The recoil ejection of GeCl from the surface of Cl-Ge(111) with one Ge-Cl bond on each topmost Ge atom (5.81 eV center-of-mass recoil of GeCl along the outward normal, with its Ge atom 2.16 Å below the highest atom and 3 Ge-Ge bonds to the substrate, cell area 1.25 nm², T = 0 K, one trajectory) was studied in r2SCAN molecular dynamics, where its rise of the GeCl (at 181.24 fs) equals 3.55 Å, its rise of the GeCl (at 221.42 fs) equals 4.05 Å and its rise of the GeCl (at 261.61 fs) equals 4.50 Å.
Within r2SCAN molecular dynamics, the recoil ejection of GeCl from the surface of Si0.5Ge0.5(100)-(2×1) with one H on each dimer atom, then H replaced by Cl at 6.5 per nm² (one trajectory at a recoil energy of 7.012 eV, collective outward-normal kick to GeCl, 2 Ge-Ge and 1 Ge-Si surface bonds, Ge 2.05 Å below the highest atom, 1.22 nm² cell, 0 K) is found to have a rise of the GeCl (at 171.88 fs) of 3.53 Å and a rise of the GeCl (at 215.6 fs) of 4.01 Å.